DFT results

Compound & Case & Functional & Remark & Result \\
\hline
an O vacancy with added NH near the interface of amorphous La2O3 on amorphous SiO2 & 0.5 Å into the amorphous La2O3 from interface 1 & HISS & one site in one model; a nearby site is lower; a lower state of another sort isn't counted; a lower structure may be missing; the passivant doesn't stay bonded at the defect; its depth differs with its charge; not checked against measurements & NH-radical binding energy (bound if >0), q = +2 before and after binding 5.97 eV \\
NH-decorated O vacancy near the interface of amorphous HfO₂ on a WS₂ monolayer & 1.1 Å deep in a-HfO₂, measured from interface 1 & r2SCAN+rVV10 & one site in one model; the defect moves or rebonds away from this site; a lower structure may be missing; the passivant doesn't stay bonded at the defect; not checked against measurements & NH-radical binding energy (bound if >0), q = +2 before and after binding 2.52 eV; binding energy (positive if bound) relative to a free NH radical (Fermi level at the VBM of monolayer WS2) 2.52 eV \\
NH-decorated O vacancy near the interface of orthorhombic HfO₂(100) on an amorphous SiO₂ layer & within orthorhombic-phase HfO₂ at a distance of 0.3 Å from interface 1 & HSE06 hybrid DFT & one site in one model; the passivant doesn't stay bonded at the defect; includes a wider rearrangement of the stack; its depth differs with its charge; not checked against measurements & binding energy (positive if bound) relative to a free NH radical (Fermi level at the VBM of orthorhombic HfO2) 5.04 eV \\
O vacancy with added NH near the interface of amorphous SiO₂ on amorphous InGaZnO₄ & 0.7 Å deep in a-InGaZnO₄, measured from interface 2 & HSE06 hybrid DFT & one site in one model; not checked against measurements & NH-radical binding energy (bound if >0), q = 0 before and after binding 5.78 eV \\
NH-decorated S vacancy near the interface of amorphous Al₂O₃ on a MoS₂ monolayer & defect depth 1.5 Å from interface 1, host monolayer MoS₂ & HISS & one site in one model; not checked against measurements & NH-radical binding energy (bound if >0), q = 0 before and after binding 6.20 eV; binding energy (positive if bound) relative to a free NH radical (Fermi level at mid-gap of monolayer MoS2) 6.20 eV; binding energy (positive if bound) relative to a free NH radical (Fermi level at the CBM of monolayer MoS2) 5.02 eV \\